Computed values

According to LAK, In₂BN₃ in P3m1 has an electron band mass of 0.11 m_e. According to SCAN, Na₂TaNbO₆ in R3̄ has a calculated band-gap energy of 2.7 eV.